crystal & system & method & remark & electric quadrupole coupling constant C_Q of the O-17 nucleus [MHz] \\
\hline
InGaZnO₄ (amorphous, low density, 5.24 g/cm³) & O atom (bonded to 2 In and 1 Zn; 2.39 Å from the defect) at interstitial H (charge +1; as a hydroxyl; nearest metals Ga at 2.3 Å, Zn at 2.6 Å, In at 2.6 Å, Zn at 3.1 Å and Zn at 3.4 Å) & HSE06 on r2SCAN geometries & such values missed their lab check; a learned potential made the glass & 2.39 \\
amorphous In-Ga mixed oxide with a molar In-to-Ga ratio of 3:1 & O atom (bonded to 4 In at 2.09 to 2.24 Å), no defects, quench #2 & LAK on r2SCAN geometries & such values missed their lab check; a learned potential made the glass & 2.76 \\